Calculated properties

Compound; Space group; Method; Result
HfIrGa; Pnma; DFT (r2SCAN); "mean Bader charge (Hf) 1.76 e; mean Bader charge (Ir) -1.99 e; mean Bader charge (Ga) 0.23 e"
TaCu2Zn; P4/mmm, No. 123; DFT (r2SCAN); "mean Bader charge (Ta) 0.78 e; mean Bader charge (Cu) -0.46 e; mean Bader charge (Zn) 0.14 e"
CaMnAgP; P4/nmm, No. 129; DFT (r2SCAN); "mean Bader charge (Ca) 1.42 e; mean Bader charge (Mn) 0.68 e; mean Bader charge (Ag) -0.49 e; mean Bader charge (P) -1.61 e"
La3RhIn3Pb2; P-62m; DFT (r2SCAN); "mean Bader charge (La) 1.40 e; mean Bader charge (Rh) -1.21 e; mean Bader charge (In) -0.15 e; mean Bader charge (Pb) -1.27 e"
Cs4InBr7; C2, No. 5; r2SCAN+rVV10; "mean Bader charge (Cs) 0.84 e; mean Bader charge (In) 1.48 e; mean Bader charge (Br) -0.69 e"
Ba2Pt2Zn; Immm; DFT (r2SCAN); "mean Bader charge (Ba) 1.18 e; mean Bader charge (Pt) -1.21 e; mean Bader charge (Zn) 0.07 e"
La2NiPt4Si3; P-4m2, No. 115; DFT (r2SCAN); "mean Bader charge (La) 1.66 e; mean Bader charge (Ni) 0.07 e; mean Bader charge (Pt) -1.39 e; mean Bader charge (Si) 0.73 e"
Mg3RhAl3Ge2; P-62m, No. 189; DFT (r2SCAN); "mean Bader charge (Mg) 1.61 e; mean Bader charge (Rh) -3.99 e; mean Bader charge (Al) 1.45 e; mean Bader charge (Ge) -2.59 e"
TiCoPt2; P4/mmm, No. 123; DFT (r2SCAN); "mean Bader charge (Ti) 1.62 e; mean Bader charge (Co) 0.23 e; mean Bader charge (Pt) -0.92 e"
MnPdCuGa; F-43m; DFT (r2SCAN); "mean Bader charge (Mn) 0.80 e; mean Bader charge (Pd) -0.87 e; mean Bader charge (Cu) -0.19 e; mean Bader charge (Ga) 0.27 e"
AgRhF5; C2/c, No. 15; DFT (r2SCAN); "mean Bader charge (Ag) 1.04 e; mean Bader charge (Rh) 1.92 e; mean Bader charge (F) -0.59 e"
Ba2Au3Al4Si; P-4m2, No. 115; DFT (r2SCAN); "mean Bader charge (Ba) 1.24 e; mean Bader charge (Au) -2.25 e; mean Bader charge (Al) 1.41 e; mean Bader charge (Si) -1.37 e"